## amorphous InGaZnO4 of low density (4.75 g/cm³), In atom (bonded to 4 O and 1 H; to 5 O without the defect; 1.81 Å from the defect) at interstitial H (charge -1; as H on metal; nearest metals Zn at 1.7 Å, In at 1.8 Å, Zn at 2.9 Å, In at 3.2 Å and Ga at 3.3 Å)
HSE06 on r2SCAN geometries results
remark: such values missed their lab check, which had only other elements; a learned potential made the glass; usually not the lowest form at this charge
quadrupole coupling C_Q of ¹¹⁵In: 242 MHz